DFT results

Within HSE06 ΔSCF on r2SCAN+rVV10 geometries, a surface Ga atom (bonded to 4 O; 2.1 Å below the adsorbate-free surface's top heavy atom) beside reacted GaMe3 (split into C2H6Ga (on O) and CH3 (on Ga)) on OH-terminated amorphous InGaZnO4 (6.9 OH nm⁻²) (areal coverage of 0.86 per square nanometer) (remark: its lab check passed, but had no case like this; one small patch, and a learned potential made the glass; the surface is metastable, as it has a lower form; other products may be lower) is found to have a gallium 2p3/2 core-electron binding energy shift (ΔCEBE) from the same level in the substrate of 0.66 eV.